{"formula": "an isolated pair of neutral Ti and Ir atoms", "case": "lowest electronic state found, positive if the Ir end is positive", "xc": "scalar-relativistic r2SCAN", "dipole moment (0.7 Å apart) [D]": -3.18, "dipole moment (0.8 Å apart) [D]": -2.70, "dipole moment (0.9 Å apart) [D]": -2.94, "dipole moment (1 Å apart) [D]": -3.41, "dipole moment (1.1 Å apart) [D]": -3.77, "dipole moment (1.2 Å apart) [D]": -3.88}
{"formula": "W (110), bare", "case": "reaction Hf(NMe2)4 → C8H23HfN4* + H* (by C-H scission; Hf(NMe2)4 = tetrakis(dimethylamido)hafnium) at a full inhibitor layer of hexanethiol (bound by HexSH → C6H13S* + ½ H2; 6.1 per nm²), 1.48 nm² surface unit cell", "xc": "r2SCAN+rVV10", "remark": "not checked against measurements; from a constrained structure, not a true saddle; the inhibitors move aside, over an unknown barrier", "transition-state energy (relative to the separated reactants) [eV]": 9.74, "activation barrier (from the adsorbed state) [eV]": 10.18, "shift of the transition-state energy by the inhibitor (inhibited less uninhibited surface, each at its best site) [eV]": 13.36}
{"formula": "BI2 adsorbed on Mo(110) precovered with 23.2 B per nm²", "case": "1.12 nm² cell", "xc": "rev-vdW-DF2", "shortest bond from adsorbate B to surface B [Å]": 1.76, "shortest bond from adsorbate I to surface B [Å]": 2.37, "longest I-B bond length within the adsorbate [Å]": 2.40}
{"formula": "Si", "case": "Sn–S defect pair (Sn_{Si}–S_{Si}), charge 0, atom: Si with 3 Si at 2.33 to 2.34 Å and 1 S at 2.43 Å, 2.4 Å from the defect", "xc": "r2SCAN ΔSCF", "remark": "such values missed their lab check; one k-point can split like atoms by about 0.3 eV; the frozen core may make Si's shifts 10 to 20% too large; less sure, as charge may have moved towards the hole", "core-level Si 2p binding-energy shift (relative to the perfect crystal) [eV]": 0.02, "final-state (screening) part of the Si 2p shift (relative to the perfect crystal) [eV]": -0.54}
{"formula": "electron-impact ion-pair formation from gas-phase CFClI2 giving CFClI⁺ and I⁻", "xc": "ωB97M-V//ωB97X-D3(BJ)", "remark": "not checked against measurements", "thermochemical threshold energy at 0 K [eV]": 6.70}
{"formula": "F-terminated m-HfO2(-111) (18.3 F nm⁻²)", "case": "ligand transfer F* + GaCl3 → Cl* + GaFCl2, which hands Cl to a top Hf atom (originally bonded to 5 F and 3 O), surface unit cell of 1.31 nm²", "xc": "transition-state theory on HSE06-D3(BJ)//r2SCAN+rVV10", "remark": "r2SCAN+rVV10 missed its lab check on barriers; a higher saddle may lie on the way; other bonds change too; the products lie above the transition state; the starting site has a lower form; the surface is metastable, as it has a lower form", "log10 of the rate of crossing the barrier in s⁻¹ (from the gas at 1 Torr, per free site, 150 °C)": 3.6, "log10 of the rate of crossing the barrier in s⁻¹ (from the gas at 1 Torr, per free site, 250 °C)": 3.1, "log10 of the rate of crossing the barrier in s⁻¹ (from the gas at 1 Torr, per free site, 350 °C)": 2.7, "log10 of the rate constant of crossing the barrier in s⁻¹ (from the adsorbed state, 150 °C)": 4.2, "log10 of the rate constant of crossing the barrier in s⁻¹ (from the adsorbed state, 250 °C)": 5.7, "log10 of the rate constant of crossing the barrier in s⁻¹ (from the adsorbed state, 350 °C)": 6.8}
{"formula": "C_Cl in free-standing monolayer BiOCl", "xc": "DFT-HSE06", "remark": "the same atoms are lower as another defect; such values missed their lab check", "transition level above valence band (+2/-2) [eV]": 2.90, "transition level below conduction band (+2/-2) [eV]": 0.87, "transition level relative to the vacuum level (+2/-2) [eV]": -5.28}
{"formula": "formation of NH2* and adsorbed atomic carbon from CNH2* on silicon-terminated IrSi(011) in the b < a < c cell setting", "xc": "rev-vdW-DF2", "C-N distance in the transition state (breaking bond) [Å]": 2.02, "magnitude of the transition state's imaginary frequency (rigid slab) [cm-1]": 304, "net Bader charge on the adsorbate in the transition state [e]": -0.75, "zero-point correction to the forward barrier [eV]": -0.08}
{"formula": "In-Ga-Zn oxide (amorphous, 1:1:4 metal atomic ratio)", "case": "O atom (bonded to 1 Ga and 3 Zn; 3.47 Å from the defect) at interstitial H (charge +1; as a hydroxyl; nearest metals Zn at 2.3 Å, Zn at 2.4 Å, Zn at 2.4 Å, Zn at 2.6 Å and Zn at 2.7 Å)", "xc": "LAK on r2SCAN geometries", "remark": "such values missed their lab check; a learned potential made the glass; includes a lasting rearrangement of the glass; the sign means little, as η is near 1", "quadrupole coupling C_Q of ¹⁷O [MHz]": 1.90}
{"formula": "(Ta, N) co-doped anatase TiO2 (2 Ta_Ti + 2 N_O in 8 f.u.)", "case": "lowest-energy config. found, stress σ = 0, s.g. P2221, ideal anatase axes a ≤ b", "xc": "PBEsol on r2SCAN+rVV10 geometries", "remark": "not checked against measurements", "mean Born effective charge of Ti along a [e]": 6.38, "mean Born effective charge of Ti along b [e]": 6.38, "mean Born effective charge of Ti along c [e]": 6.05, "mean Born effective charge of Ta along a [e]": 7.76, "mean Born effective charge of Ta along b [e]": 7.76, "mean Born effective charge of Ta along c [e]": 5.94}
{"formula": "LaAg3Al2", "sg": "P6/mmm", "case": "r2SCAN structure", "xc": "DFT-r2SCAN", "mean Fermi velocity [×10⁵ m/s]": 5.86}
{"formula": "TiS3 (monolayer, free-standing), defect: V_Ti", "xc": "r2SCAN+rVV10 + spin-orbit coupling", "remark": "the same atoms are lower as another defect; such values missed their lab check", "transition level above valence band (0/-1) [eV]": 0.57, "transition level below conduction band (0/-1) [eV]": -0.05, "transition level relative to the vacuum level (0/-1) [eV]": -5.02}
{"formula": "TiCl4 adsorbed on Ge(110)-(1×1)-H with monolayer H termination of the top Ge atoms", "case": "adsorbed without dissociation, 0.74/nm²", "xc": "r2SCAN+rVV10", "deformation energy of the surface [eV]": 0.00, "deformation energy of the adsorbate [eV]": 0.01, "interaction energy of the deformed adsorbate and surface [eV]": -0.36, "nonlocal dispersion term of the adsorption energy [eV]": -0.25, "zero-point energy change on adsorption [eV]": 0.01, "highest harmonic wavenumber of the adsorbate [cm-1]": 498}
{"formula": "an isolated pair of neutral La and Pt atoms", "case": "lowest electronic state found, relative to the separate atoms", "xc": "scalar-relativistic ωB97M-V", "remark": "not checked against measurements", "interaction energy (0.4 Å apart) [eV]": 9163.7, "interaction energy (0.45 Å apart) [eV]": 6400.7, "interaction energy (0.5 Å apart) [eV]": 4620.4, "interaction energy (0.6 Å apart) [eV]": 2551.1, "interaction energy (0.7 Å apart) [eV]": 1461.0, "interaction energy (0.8 Å apart) [eV]": 875.9}
{"formula": "F⁻-induced scission of the Ge-H bond of Ge(GeH3)(OH)2-H (a Ge model cluster) in water", "case": "plus 3 explicit H2O, etchant conc. 1 M, proceeding associatively on a path other than the lowest found", "xc": "PBE0-D3(BJ)/SMD//B3LYP-D4", "remark": "this method missed its lab check; ωB97M-V's barriers for Ge and SiGe are far above those from measured etch rates", "Gibbs energy barrier at 25 °C (largest rise from the reactants or any minimum reached first) [kJ/mol]": 139.5}
{"formula": "elementary step SiI* + H* → HI* + Si* on NiSi(111) with mixed Ni/Si termination", "xc": "r2SCAN+rVV10//rev-vdW-DF2", "remark": "not checked against measurements", "reaction energy (each species adsorbed separately) [eV]": 1.73}
{"formula": "gas-phase reaction between MoOCl3 and HCl yielding the addition product Mo(OH)Cl4", "xc": "CCSD(T)//ωB97X-D3(BJ)", "remark": "not checked against measurements", "reaction enthalpy at 298 K [kJ/mol]": 25.4}
{"formula": "isolated neutral N–I diatomic system", "case": "lowest electronic state found, head-on collision, vs. center-of-mass energy", "xc": "scalar-relativistic PBE0", "remark": "not checked against measurements", "distance of closest approach (at 1000 eV) [Å]": 0.458, "distance of closest approach (at 3000 eV) [Å]": 0.2922}
{"formula": "L12 Al3Sc", "xc": "rev-vdW-DF2", "remark": "not checked against measurements", "harmonic free energy of formation at 200 °C [eV/atom]": -0.450, "harmonic free energy of formation at 300 °C [eV/atom]": -0.445, "harmonic free energy of formation at 400 °C [eV/atom]": -0.439}
{"formula": "In-Ga-Zn oxide (amorphous, 10:1:1 metal atomic ratio)", "case": "O atom (bonded to 4 In; 3.31 Å from the defect) at interstitial H (charge -1; as a hydroxyl; nearest metals In at 2.6 Å, In at 2.6 Å, In at 2.8 Å, In at 2.9 Å and In at 3.0 Å)", "xc": "HSE06 on r2SCAN geometries", "remark": "such values missed their lab check; a learned potential made the glass; it may ionize in a larger cell; metals trap two of the electrons, and in HSE06 such forms are almost never as stable as charge +1; includes a lasting rearrangement of the glass", "quadrupole coupling C_Q of ¹⁷O [MHz]": -2.42}
{"formula": "hexagonal La2O3", "sg": "P-3m1", "case": "Zn on La's site, net spin 1 μB at charge 0 and 0 μB at charge -1", "xc": "DFT-HSE06", "remark": "the same atoms are lower as another defect; such values missed their lab check", "effective phonon energy (charge 0, along the 0/-1 configuration coordinate) [meV]": 21, "relaxation energy (charge -1, from the geometry of charge 0) [eV]": 1.16, "Huang Rhys factor (charge -1, from the geometry of charge 0)": 40, "effective phonon energy (charge -1, along the 0/-1 configuration coordinate) [meV]": 24, "emission width at 0 K (electron capture at charge 0) [eV]": 0.47}
{"formula": "surface reaction Al(N(CH3)2)(CH3O)(ads) → Al(N(CH3)2)(ads) + CH3O(ads) on the Al termination of Al3Ta(110)", "xc": "harmonic transition-state theory on RPBE//rev-vdW-DF2", "log10 of the forward rate constant in s⁻¹ (200 °C)": 5.1, "log10 of the forward rate constant in s⁻¹ (300 °C)": 6.4, "log10 of the forward rate constant in s⁻¹ (400 °C)": 7.2, "log10 of the backward rate constant in s⁻¹ (300 °C, per site at unit coverages)": 11.4}
{"formula": "gas-phase reaction SiH3 → SiH2 + H", "xc": "a collision-limit estimate on PBE0-D3(BJ)", "remark": "not checked against measurements", "log10 of an upper bound on the high-pressure rate constant in s⁻¹ (200 °C)": -17.0, "log10 of an upper bound on the high-pressure rate constant in s⁻¹ (300 °C)": -11.2, "log10 of an upper bound on the high-pressure rate constant in s⁻¹ (400 °C)": -7.2}
{"formula": "AlN", "case": "substitutional C on the N site, charge +1, spin 1, about C1 symmetry, nucleus: N with 4 Al at 1.87 to 1.91 Å, 3.09 Å from the atom with the most spin, mean of 3 alike", "xc": "r2SCAN on HSE06 geometries", "quadrupole coupling eQVzz/h of ¹⁴N [MHz]": 0.46, "net spin on the atom (in its Voronoi cell) [electrons]": 0.069}
{"formula": "amorphous InGaZnO4 (cooled at 270 K/ps)", "case": "In atom (bonded to 6 O at 2.03 to 2.27 Å), defect-free, quenched sample 3", "xc": "DFT-r2SCAN", "remark": "such values missed their lab check, which had only other elements; a learned potential made the glass", "quadrupole coupling C_Q of ¹¹⁵In [MHz]": 234, "field-gradient asymmetry η": 0.67}
{"formula": "TiN(111), with a full layer of O in the places of the next N, and H on one O in three", "case": "reaction O-H* + HfCp2Cl2 → O-Hf(C5H5)Cl2* + CpH (HfCp2Cl2 = dichlorobis(cyclopentadienyl)hafnium), 0.93 nm² cell, gas at 10 Pa", "xc": "transition-state theory on optB88-vdW//r2SCAN+rVV10", "remark": "r2SCAN+rVV10 missed its lab check on sticking probabilities; a structure isn't fully relaxed; the path was followed in a higher electronic state; with estimated vibrations", "log10 of the rate constant of the reaction from the adsorbed state in s⁻¹ (250 °C)": -3.1}
{"formula": "homogeneous gas-phase protolytic reaction between RhCl(CO)2 and N2H4 producing Rh(NH2NH)(CO)2 and HCl", "xc": "ωB97M-V//ωB97X-D3(BJ)", "remark": "this method missed its lab check on activation energies", "transition-state enthalpy at 298 K (relative to the separated reactants, singlet path, step 1 of 2) [kJ/mol]": -55.5}
{"formula": "reaction Co(CO)* → Co* + CO* on Si-terminated CoSi2(111) precovered with 2.7 Co per nm²", "case": "1.12 nm² surface supercell", "xc": "RPBE//rev-vdW-DF2", "remark": "the program warned about an electronic state; only an estimate, as no saddle converged", "reverse activation barrier from the separately adsorbed products [eV]": 1.32}
{"formula": "the Σ67 (337)[1-10] symmetric tilt grain boundary in fluorite NiSi2", "xc": "r2SCAN + Landauer transport", "remark": "this method missed its lab check on pure metals' clean boundaries; a lower structure may exist; may depend on the cell's size", "specific resistance [fΩ m²]": 2.60, "mean electron reflection probability [%]": 58.9, "Landauer conductance per area [×10¹⁵ S/m²]": 0.2266}
{"formula": "SiHF2(GeH3) + H2O2 → SiHF2(OGeH3) + H2O (in water)", "case": "purely implicit solvation in pure water, undissociated molecules at 1 M", "xc": "DLPNO-CCSD(T)/CBS//B3LYP-D4 plus ωB97M-V/SMD solvation", "remark": "checked against only a few measurements", "Gibbs energy of reaction at 25 °C [kJ/mol]": -488.0}
{"formula": "H at the coincidence interface of Mo(110) with O-terminated α-quartz SiO2(0001)", "case": "one solute atom per 1.19 nm², matched at 17:6 surface cells, rotated by 4.7°, SiO2 strained by -0.9% and -4.3%", "xc": "DFT-PBEsol", "remark": "the same calculation in r2SCAN missed its lab check; an idealized interface, with no sites tried inside the SiO2; the partner has distorted; the conductor would break within itself first; the fracture surfaces are metastable; the bare oxygen-rich face may have a lower form", "Rice-Wang change in the work of separation per solute atom (negative if embrittling) (solute on the Mo fracture surface) [eV]": -0.44}
{"formula": "Ga dangling bond with two As and one O back-bond near the Al2O3/Ga-terminated GaAs(001) interface", "case": "0.8 Å into the GaAs from interface 1, the upper cation-terminated (001) face of GaAs against Al2O3, total charge 0, reaction: Ga-H + HF → Ga-F + H2", "xc": "r2SCAN+rVV10", "remark": "one path at one site in one model; not checked against measurements", "energy of the transition state relative to the neutral passivated site alone and HF in the gas [eV]": 0.63, "reaction energy from separated reactants to separated products [eV]": -1.51}